Computed values

We ran DFT-r2SCAN on SrPbZn2O2S2 (P3m1) and found that its calculated E_gap is 2.74 eV.
We ran DFT-r2SCAN on Gd3CoAl3Si2 (P-62m) and found that its magnetization M is 0.00 Bohr magnetons per atom.
When LaRh2AsP (P4/nmm) is calculated with DFT-r2SCAN, the L* value is 73, the CIELAB a* is 1, the yellowness (b*) is 5 and the C*ab is 5.
We ran DFT-r2SCAN on TlWAsO6 (Ima2) and found that its magnitude of e²qQ/h at the As site is 22.7 MHz and its max. NQR freq. (As) is 11.5 MHz.
We ran r²SCAN+U on Sr2CoO4 (Cmce) and found that its mean atoms-in-molecules (AIM) charge on Sr is 1.60 e, its mean atoms-in-molecules (AIM) charge on Co is 1.73 e and its mean atoms-in-molecules (AIM) charge on O is -1.23 e.
We ran DFT-r2SCAN on Au8Sn3 (C2/m) and found that its volume is 20.2 A^3/atom.
We ran r²SCAN+rVV10 on BaHgGeS4 (Ama2) and found that its shortest Ge–S distance is 2.18 Å, its shortest Hg–S distance is 2.43 Å and its shortest Ba–S distance is 3.20 Å.
We ran DFT-r2SCAN on ordered Hf0.25Zr0.5Ti0.25 (I-4m2) and found that its principal component of the electric field gradient at the hafnium site is -4.37 ×10²¹ V/m², its hafnium electric field gradient (EFG) asymmetry parameter is 0.00, its magnitude of e²qQ/h at the Hf site is 356 MHz, its max. NQR freq. (Hf) is 76.3 MHz, its principal component of the electric field gradient at the titanium site is -0.63 ×10²¹ V/m² and its titanium electric field gradient (EFG) asymmetry parameter is 0.00.
When Li5Au5Ge2 (R-3m) is calculated with DFT-r2SCAN, the imaginary part of the interband dielectric function at 3 eV is 9.8 and the imaginary part of the interband dielectric function at 5 eV is 4.6.
When CsUNpO6 (Imma) is calculated with r²SCAN+U, the principal component of the electric field gradient at the cesium site is -0.43 ×10²¹ V/m², the cesium electric field gradient (EFG) asymmetry parameter is 0.85, the magnitude of e²qQ/h at the Cs site is 0.036 MHz and the max. NQR freq. (Cs) is 0.007 MHz.
We ran DFT-r2SCAN on ScTi3Sn2C2 (P3m1) and found that its mean atoms-in-molecules (AIM) charge on Sc is 1.55 e, its mean atoms-in-molecules (AIM) charge on Ti is 1.51 e, its mean atoms-in-molecules (AIM) charge on Sn is -0.91 e and its mean atoms-in-molecules (AIM) charge on C is -2.13 e.
When In5Np2Cl12 (C2/m) is calculated with r²SCAN+U, the mean atoms-in-molecules (AIM) charge on In is 0.89 e, the mean atoms-in-molecules (AIM) charge on Np is 2.12 e and the mean atoms-in-molecules (AIM) charge on Cl is -0.72 e.